cubic SnS2 (space group Fd-3m, #227) by HSE06 with spin-orbit coupling where it matters, at 300 K -> valence-band DOS effective mass m_d* from HSE06 6.74 m₀, HSE06 electron DOS mass 0.79 m₀